Computed values

[SevenNet-l3i5 (machine-learned potential)] rhombohedral Al7As3Sb4 [R3m, no. 160] (remark: without LO-TO splitting): top zone-centre optical mode = 349 cm⁻¹
[rVV10] NiTa2Br12 [P-1] (remark: without LO-TO splitting): top zone-centre optical mode = 245 cm⁻¹